{"formula": "NdSb₃Se₆", "sg": "P2₁/m, monoclinic", "case": "Nd interstitial", "xc": "the study of a defect in HSE06 (with r²SCAN+rVV10's lattice and size correction)", "remark": "4f levels left out", "defect's deepest level by HSE06, from the nearer band edge [eV]": 0.12}
{"formula": "Ca2Mn3O8", "sg": "C2/m", "xc": "r²SCAN+U+rVV10", "formation energy [eV/atom]": -2.43}
{"formula": "BiMg₂O₄", "sg": "Fd-3m, cubic", "xc": "r²SCAN", "net magnetic moment [μB/atom]": 0.00}
{"formula": "W7Mo", "sg": "R-3m", "xc": "revTPSS", "net magnetic moment [μB/atom]": 0.00}
{"formula": "BNaPt₃ (0001) surface", "sg": "P6/mmm, hexagonal", "xc": "PBEsol", "work function [eV]": 4.05}
{"formula": "La₅O₇S₆V₃", "sg": "Pmmn, orthorhombic", "xc": "r²SCAN+rVV10", "elongation of the equilibrium shape": 1.22, "flatness of the equilibrium shape": 1.03, "share of the equilibrium shape on its main form of face [%]": 24, "mean surface energy of the equilibrium shape [J/m²]": 1.02, "formation energy of a 5 nm particle [eV per atom]": -2.712, "sphericity of the equilibrium shape": 0.95}
{"formula": "Te2SeO7", "sg": "Pmn21", "case": "(010) surface", "xc": "r²SCAN", "ionization energy [eV]": 8.38}
{"formula": "SmPd2Si", "sg": "Pnma", "case": "(101) surface", "xc": "RPBE", "adsorption energy of H by RPBE [eV]": -0.46, "adsorption energy of S by RPBE [eV]": -2.00, "adsorption energy of H less that of S by RPBE [eV]": 1.54}